Calculated properties

product-side complex in the gas-phase protolytic ligand exchange TaH3Cl2 + H2 → TaH4Cl + HCl, multiplicity = 1 by PW6B95-D3(BJ)//ωB97X-D3(BJ) (remark: not checked against measurements) -> enthalpy at 298 K with respect to the infinitely separated reactants 163.8 kJ/mol
product complex (PC) for the abstraction Ti(CH3)Cl3(g) + OH(g) → Ti(CH2)Cl3(g) + H2O(g), doublet spin state by r²SCAN-D4//ωB97X-D3(BJ) (remark: not checked against measurements) -> enthalpy at 298 K with respect to the infinitely separated reactants -118.4 kJ/mol
initial complex of ScCl3 with BBr3 on the gas-phase ligand-exchange pathway to ScBrCl2 + BBr2Cl, multiplicity = 1 by PBE0-D3(BJ)//ωB97X-D3(BJ) (remark: not checked against measurements) -> enthalpy at 298 K with respect to the infinitely separated reactants -56.2 kJ/mol
the product complex of the gas-phase ligand exchange Ga(CH3)F2 + Al(CH3)3 → Ga(CH3)2F + Al(CH3)2F, singlet by PW6B95-D3(BJ)//ωB97X-D3(BJ) (remark: not checked against measurements) -> enthalpy at 298 K with respect to the infinitely separated reactants -277.7 kJ/mol